Simulation summary

Task: estimate the BEEF-vdW result for LaO8Pt2Sc [P-1, No. 2].
Answer: density of states within about 0.4 eV of the Fermi energy 0.535 states/eV per atom

Q: What does r2SCAN give for an As atom occupying a Si lattice site in Mg3PtSi2Y3 [P31m, No. 157] (1 of 12 replaced)?
A: The density of states within about 0.4 eV of the Fermi energy is 0.320 states/eV per atom.

Task: estimate the optB88-vdW result for CrPTi [P-62m, No. 189].
Answer: density of states within about 0.4 eV of the Fermi energy 0.648 states/eV per atom

Q: What does HSE06 give for AgPd3 [Cmmm, No. 65]?
A: The density of states within about 0.4 eV of the Fermi energy is 0.709 states/eV per atom.

Task: estimate the r2SCAN result for a Mn atom occupying a Mo lattice site in MoTa2 [P4/nmm, No. 129] (1 of 8 replaced).
Answer: density of states within about 0.4 eV of the Fermi energy 0.861 states/eV per atom

Task: estimate the r2SCAN result for P substituting for Te in La3Te2S [P-3m1] (1 in 8).
Answer: density of states within about 0.4 eV of the Fermi energy 0.580 states/eV per atom

Task: estimate the TM result for a Ca atom occupying a Ba lattice site (site 2 of 2) in Ba3O9ScZr2 [P-3m1, No. 164] (1 of 6 replaced).
Answer: density of states within about 0.4 eV of the Fermi energy 0.670 states/eV per atom

Q: What does r2SCAN give for an As atom occupying a Si lattice site in AgPt5Si [P4/mmm, No. 123] (1 of 4 replaced)?
A: The density of states within about 0.4 eV of the Fermi energy is 0.674 states/eV per atom.

Task: estimate the LDA (VWN) result for C2MoTi [R-3m, No. 166].
Answer: density of states within about 0.4 eV of the Fermi energy 0.361 states/eV per atom

Task: estimate the rVV10 result for TeV2 [P4/nmm, No. 129].
Answer: density of states within about 0.4 eV of the Fermi energy 0.872 states/eV per atom

Task: estimate the HSE06 result for an In atom occupying a Ti lattice site (15-fold site) in D88 pentatitanium trisilicide (1 of 20 replaced).
Answer: density of states within about 0.4 eV of the Fermi energy 0.428 states/eV per atom

Task: estimate the optPBE-vdW result for Au substituting for Zn in CaPtZnAl2 [I4mm] (1 in 9).
Answer: density of states within about 0.4 eV of the Fermi energy 0.485 states/eV per atom